Calculations on tetragonal CePd2GeSi in #107 with r2SCAN yield a mean Bader basin volume (Ce) of 20.3 Å³, a mean Bader basin volume (Pd) of 19.0 Å³, a mean Bader basin volume (Ge) of 18.4 Å³ and a mean Bader basin volume (Si) of 15.3 Å³. Calculations on monoclinic BiP2O7 in #4 with r2SCAN yield a mean Bader basin volume (Bi) of 15.6 Å³, a mean Bader basin volume (P) of 2.9 Å³ and a mean Bader basin volume (O) of 17.1 Å³.